We ran MACE-MPA-0+D3(BJ) (machine-learned potential) on pyrite-type SiN2 (+1.5% uniaxial strain along [110]) and found that its E_strained − E_unstrained is 2.808 meV atom⁻¹ and its axial stress under uniaxial loading (tensile positive) is 8.032 GPa.
When tetragonal rutile SnO2 (-3% uniaxial strain along [001], other dimensions held) is calculated with rigid-ion Morse (force field), the E_strained − E_unstrained is 14.95 meV atom⁻¹ and the axial stress under uniaxial loading (tensile positive) is -13.70 GPa.
We ran BEEF-vdW on rhombohedral InS (R3m) (-3.6% biaxial strain in the (0001) plane, other dimensions held) and found that its E_strained − E_unstrained is 22.34 meV atom⁻¹ and its mean in-plane stress (negative in compression) is -3.626 GPa.
We ran WC on tetragonal ordered Mg0.5Cd0.5Se (P-4m2) (-1.2% biaxial strain in the (001) plane) and found that its E_strained − E_unstrained is 1.128 meV atom⁻¹ and its mean in-plane stress (negative in compression) is -0.516 GPa.
We ran r2SCAN on triclinic CdInAlSe3Te (P1) (+3.6% uniaxial strain along [100], other dimensions held) and found that its E_strained − E_unstrained is 5.330 meV atom⁻¹ and its axial stress under uniaxial loading (tensile positive) is 1.591 GPa.
We ran r2SCAN on rhombohedral Hg2Zn3S2Te3 (R3m) (+1% biaxial strain in the (10-10) plane, other dimensions held) and found that its E_strained − E_unstrained is 2.021 meV atom⁻¹ and its mean in-plane stress (negative in compression) is 1.163 GPa.
We ran r2SCAN on tetragonal CsCuC2 (P4_2/mmc) (+1.5% uniaxial strain along [110], other dimensions held) and found that its E_strained − E_unstrained is 1.501 meV atom⁻¹ and its axial stress under uniaxial loading (tensile positive) is 1.133 GPa.
We ran rSCAN on trigonal SrAl2C2 (P-3m1) (+2.4% biaxial strain in the (0001) plane) and found that its E_strained − E_unstrained is 14.27 meV atom⁻¹ and its mean in-plane stress (negative in compression) is 6.513 GPa.